First-principles data

Task: estimate the r2SCAN meta-GGA result for BaHf4O9 (Pmmn) (remark: doubtful).
Answer: mean electron mass 0.68 electron masses

Task: estimate the DFT (PBEsol) result for ZrRuOsAl (F$\bar{4}$3m).
Answer: energy of formation -0.54 eV per atom